First-principles data

compound; symmetry; case; method; work function φ [eV]
tetragonal OPt (110) surface; P42/mmc; -; r2SCAN meta-GGA; 6.2
MgRu2P; Cmcm; (150) surface; r2SCAN meta-GGA; 4.2